crystal & symmetry & case & method & remark & result \\
\hline
GaSb & F4̄3m, no. 216 & thallium on a gallium site at an antiphase domain boundary lying on (110), charge state 0, relative to its bulk site & r²SCAN (VASP) & not checked against measurements & E_seg (1.0 Å from the fault midplane, coordinated by 1 Ga + 3 Sb) -0.072 eV; relative energy of the site adjacent to 4 antimony atoms at a distance of 3.3 Å from the middle of the fault -0.011 eV; relative energy of the site adjacent to 4 antimony atoms at a distance of 5.4 Å from the middle of the fault 0.005 eV \\
gaseous N,N'-diisopropyl-N'',N''-dimethylguanidine (Hguan) & - & C atom (bonded to 3 H and N; one of 2 alike), free molecule & PBEsol ΔSCF on r²SCAN+rVV10 geometries & - & C 1s core-electron binding energy (CEBE) relative to vacuum after calibration to a single measured line 290.99 eV; C 1s CLS relative to C coordinated to 4 H in an isolated CH₄ molecule 0.15 eV \\
dissociation H₃NSO₃ ⇌ H₂NSO₃⁻ + H⁺ in water & - & ligand, in any protonation state: sulfamate & r²SCAN-D4/SMD//B3LYP-D4 with 12 explicit outer waters & the method's mean absolute error on like measurements is 2.0 log units & dissociation constant (pKa, 25 °C) 1.0 \\
TiSi2 & Fddd & free-standing 1.24 nm thick (111) film, with a the shortest axis and c the longest, 20 atomic layers, both faces Si-terminated and cut 0.28 Å above the next Si layer, 300 K, current along [10-1] & PBEsol on rescaled r²SCAN geometries & not checked against measurements; partly reconstructed from the ideal cut & ballistic-limit G/W 6.17 G₀/nm; ballistic conductance per unit area 0.387 ×10¹⁵ S/m²; ballistic conductance per area normalized to the bulk value 0.661; (σ/τ)/(σ/τ)_bulk at equal constant τ 0.336 \\
the aqueous cleavage of the Ge-N bond of Ge(OH)3-NHGe(OH)3 (a cluster model of the oxidised surface of a nitride of Ge) by HCl & - & 3 further explicit waters, etchant at 1 mol/L, its parts already together, associative path & ωB97M-V/SMD//B3LYP-D4 & this method missed its lab check & electronic energy of the pre-reaction complex with respect to the separated reactants -76.0 kJ/mol; Eel(TS1, Ge-Cl formation) − Eel(separated reactants) -65.2 kJ/mol; electronic energy of INT (adduct) relative to infinitely separated reactants -88.7 kJ/mol; electronic energy of TS2 (Ge-N bond cleavage) relative to the separated reactants -66.7 kJ/mol; product complex (PC) electronic energy relative to infinitely separated reactants -83.9 kJ/mol \\
W at the Σ3 (112)[1-10] symmetric tilt grain boundary in fcc Rh & - & substituting for Rh 3.6 Å from the boundary plane, one solute atom per 0.71 nm² & r2SCAN & this method missed its lab check & solute segregation energy, referenced to a substitutional site in bulk Rh (negative values favour segregation) 0.12 eV \\
In-Ga-Zn oxide (amorphous, 3:1:1 metal atomic ratio) & - & O atom (bonded to 2 In and 1 Ga; to 2 In and 2 Ga without the defect; 3.73 Å from the defect) at interstitial H (charge -1; as a hydroxyl; nearest metals Ga at 2.4 Å, Zn at 2.7 Å, Ga at 2.8 Å, Zn at 2.8 Å and Zn at 3.0 Å) & r2SCAN & not checked against measurements; a learned potential made the glass; it may ionize in a larger cell; metals trap two of the electrons, and in HSE06 such forms are almost never as stable as charge +1; includes a lasting rearrangement of the glass; without the cell's charged background, about 0.2 eV higher per unit of positive charge; with the core hole its sign may differ & initial-state ΔBE(O 1s) vs. the O mean in the defect-free film 0.13 eV; O 1s BE shift (initial state only, same atom, defective minus pristine) -0.04 eV \\
Ga-Zn-O in the amorphous phase (Ga:Zn at. ratio 1:2) & - & O atom (bonded to 3 Ga and 1 Zn; 2.57 Å from the defect) at an O vacancy (charge 0; the missing O was bonded to 2 Ga and 1 Zn; nearest metals Ga at 1.5 Å, Ga at 1.6 Å, Zn at 2.0 Å, Zn at 2.7 Å and Zn at 3.6 Å) & r2SCAN & such values missed their lab check; a learned potential made the glass & C_Q(¹⁷O) -2.99 MHz; quadrupolar asymmetry parameter ηQ 0.55 \\
Ta & Im3̄m, no. 229 & uniaxial strain ⊥ (110), zero transverse strain & RPBE & - & true stress at 1.2% tensile strain 3.20 GPa; true stress at 3% tensile strain 7.70 GPa; true stress at 6% tensile strain 13.9 GPa \\
gas-phase reaction CH3CH2OH + Si(CH3)(OSiH3)3 → CH4 + Si(OSiH3)3(OCH2CH3) & - & second reactant: a molecular model of a methyl; surface modeled: a low-k organosilicate & transition-state theory with Eckart tunneling on r²SCAN-D4//ωB97X-D3(BJ) & not checked against measurements & common logarithm of the high-pressure limiting rate coefficient in cm³ molecule⁻¹ s⁻¹ at 100 °C -36.5; common logarithm of the high-pressure limiting rate coefficient in cm³ molecule⁻¹ s⁻¹ at 200 °C -32.2; common logarithm of the high-pressure limiting rate coefficient in cm³ molecule⁻¹ s⁻¹ at 300 °C -29.4; common logarithm of the high-pressure limiting rate coefficient in cm³ molecule⁻¹ s⁻¹ at 400 °C -27.3 \\
gas-phase reaction Al(CH3)3 + cyclo[CH2SiH2CH2SiH2] → Al(CH2SiH2CH2SiH2CH3)(CH3)2 & - & second reactant: a molecular model of a carbosilane ring of two Si; surface modeled: a low-k organosilicate & PW6B95-D3(BJ)//ωB97X-D3(BJ) & not checked against measurements & enthalpy of the singlet transition state relative to the separated reactants at 298 K 78.5 kJ/mol \\
reaction intermediate (WO₂Cl₂ + NH₃ → W(NH₂O)(OH)Cl₂, addition, gas phase) & - & singlet, whose only reacting bonds are the old H-N and the new N-O & r²SCAN-D4//ωB97X-D3(BJ) & not checked against measurements; strong spin-orbit coupling is left out & enthalpy relative to the separated reactants at 298 K 401.3 kJ/mol \\